Simulation summary

21R-silicon carbide, +4.5% [11-20]/[1-100] shear strain by GGA-PBEsol -> effective mass of electrons 0.43 mₑ; vs experiment: unstrained SiC (phase not stated): electron mass = 0.6 m_e
tetragonal ordered Ga0.875Al0.125P (space group No. 115), biaxial ε_∥ = -1.2%, (001) plane by r2SCAN+D3(BJ) -> effective mass of electrons 0.32 mₑ
orthorhombic tridymite (silicon dioxide) (space group No. 20), +3% equibiaxial strain in (100), other strain components zero by GGA-PBE -> effective mass of electrons 0.57 mₑ; vs experiment: SiO2 (amorphous): electron mass = 0.5 m_e (film, tunnelling effective mass, thermally grown thin oxide, Fowler-Nordheim tunnelling)
rhombohedral SnCdF4 (space group No. 166) by GGA-PBEsol -> effective mass of electrons 0.54 mₑ
cubic stannic oxide (space group No. 227), external pressure of 1.5 GPa by GLLB-SC -> effective mass of electrons 0.33 mₑ; vs experiment: SnO2 (P42/mnm) at ambient pressure: electron mass = 0.3 m_e (density-of-states)
GeSi2N4 (space group Cc), +2% biaxial strain in the (001) plane by GFN1-xTB (tight binding) -> effective mass of electrons 0.64 mₑ
HAlO2 (space group Pa-3) by SCAN -> effective mass of electrons 0.38 mₑ
orthorhombic Pb2HfSnO6 (space group No. 38) by GGA-PBEsol -> effective mass of electrons 0.32 mₑ
tetragonal ordered Hf0.5Zr0.5O2 (space group No. 115) by GGA-PBE -> effective mass of electrons 0.86 mₑ
orthorhombic Cu3NbTe2S2 (space group No. 35) by rSCAN -> effective mass of electrons 0.96 mₑ
hexagonal KSrCO3F (space group No. 187), uniaxially strained by +0.75% along [0001] by r²SCAN -> effective mass of electrons 0.61 mₑ
Al3As2PO12 (space group C2), +1.6% uniaxial strain along [001] by GGA-PBE -> effective mass of electrons 0.65 mₑ
Cd3ZnF8, sheet by AM05 -> effective mass of electrons 0.60 mₑ
tetragonal cadmium indium selenide (space group No. 111), biaxial ε_∥ = +0.5%, (001) plane by GGA-PBEsol -> effective mass of electrons 0.11 mₑ; vs experiment: unstrained CdIn2Se4 (α, P-42m): electron mass = 0.15 m_e (300 K, thermoelectric power)
monoclinic ordered Ga1.5Al0.5O3 (space group No. 8), uniaxially strained by +1% along [010] by LDA -> effective mass of electrons 0.27 mₑ
Na3H6TaO7 (space group R3), +2.4% biaxial strain in the (0001) plane, other dimensions held by LDA -> effective mass of electrons 0.54 mₑ